DFT results

AM05+U gives InBiSe2 (R3m) a volume of 28.8 Å³/atom.

HSE06 hybrid DFT predicts that V5Pd (Cmmm) has a formation energy from the elements of -0.14 eV atom⁻¹.

DFT (PBEsol) gives InGa2N2As (P3m1) an average DOS within approximately ±0.2 eV of the Fermi level of 0.105 states/eV per atom.

TASK gives ε-Bi2O3 (Pccn) a computed bandgap of 3.61 eV. As measured, Bi2O3 (tetragonal) has a band gap of 2.78 eV.

revPBE0 gives Ga3NP2 (I-4m2) a computed minimum direct energy gap of 1.807 eV.

Stillinger-Weber (force field) gives Cd5SSe3Te (R3m) (+1.2% uniaxial strain along [11-20]) (remark: without LO-TO splitting) a highest-frequency Γ mode without LO–TO splitting of 350 cm-1.

r2SCAN meta-GGA gives Cu4PtAl5 (P4/mmm) an average DOS within approximately ±0.2 eV of the Fermi level of 0.228 states/eV per atom.

DFT-LDA gives As4S3O (P1) a volume of 19.9 Å³/atom.